DFT results

Q: What does r2SCAN (our DFT code, on VASP's structure) give for Sb for Si in plane 3 (site 3, with 4 Si as neighbours) at a contact of amorphous Ni0.50Si0.50 on Si, sample 4?
A: The segregation energy E_seg from the bulk is -0.781 eV and the electron Schottky barrier shift ΔφBn is -0.694 eV.

Q: What does a tunnelling model on HSE06 + SOC give for the Se_Si defect coordinated to 1 Ge and 3 Si at site 2 in plane 3 of Si0.5Ge0.5/a-Ti0.50(Si,Ge)0.50 junction sample 13?
A: The log10 of the specific contact resistivity in Ω·cm² is -9.38.

Q: What does CCSD(T) at the basis limit give for the insertion of SiCl(SiH3) into H3Si-NH2?
A: The binding energy of the pre-reaction complex is 91.05 kJ mol⁻¹, the E(TS) − E(separated reactants) for insertion is -31.58 kJ mol⁻¹ and the reaction energy E_rxn is -206.72 kJ mol⁻¹.

Q: What does HSE06 (our DFT code) give for adsorbed oxygen on a single-layer Ti skin on W(110)?
A: The O adatom adsorption energy (1/4 ML) is -6.28 eV, the adsorption energy of oxygen on increasing the coverage from 1/4 to 1/2 ML is -5.71 eV, the differential O chemisorption energy (1/2 → 1 ML) is -4.66 eV and the adsorbate-induced work function change at 1/4 ML is -0.22 eV.

Q: What does r2SCAN (VASP, relaxed, arrangements: 3, test path: True) give for C hopping along O-Si⁴⁺-O at a Si(110)/SiO2 interface, model A (around 8: Si-O-Si 129° and 153°) at +3.2% strain?
A: The energy after the jump minus energy before is -0.284 eV and the E_mig is 2.31 eV.

Q: What does r2SCAN (CP2K, on a learned potential's structure) give for a Σ11(113) grain boundary in Cu with C in hole 2 and C for its roomy atom, in a 4-fold cell?
A: The specific grain boundary resistance is 0.4553 fΩ m².

Q: What does r2SCAN (VASP, relaxed) give for a-Ti0.50Si0.50/Si (contact sample 17, dopant: B_Si, plane 5, site 1, NN: 4 Si)?
A: The segregation energy E_seg from the bulk is -0.435 eV, the electron Schottky barrier shift ΔφBn is 0.908 eV and the dopant-induced volume change is -13.9 Å3.

Q: What does PET-MAD (a learned potential, grain ang: 18, relaxed ang: 14) give for a 2-fold supercell of the Σ = 13 (510) CSL boundary in tungsten with S inserted in interstitial void 1?
A: The average segregation energy per defect is -3.85 eV and the GB expansion eGB is 0.384 Å.